Simulation summary

Calculations on F at the coincidence interface of Mo(110) with TiN(001) (most stable site, one solute atom per 0.84 nm², matched at 12:10 surface cells, rotated by 26.2°, TiN strained by -1.9% and -4.1%) with r2SCAN (remark: an idealized interface, with no sites tried inside the TiN) yield a shortest F-Ti distance from the solute of 2.04 Å, a shortest F-Mo distance from the solute of 2.24 Å, a shortest F-N distance from the solute of 2.65 Å, a Bader charge of the F solute of -0.83 e and a Voronoi volume of the F solute of 12.8 Å³.
Calculations on F-segregated Rh(111)/TiN(001) coincidence interface (minimum-energy site, areal solute density 1/1.00 nm⁻², commensurate 16:11 surface cells, θ = 4.3°, ε(TiN) = 2.4%, -0.8%) with r2SCAN (remark: an idealized interface, with no sites tried inside the TiN) yield a shortest F-Ti distance from the solute of 1.93 Å, a shortest F-Rh distance from the solute of 2.47 Å, a Bader charge of the F solute of -0.76 e and a Voronoi volume of the F solute of 14.2 Å³.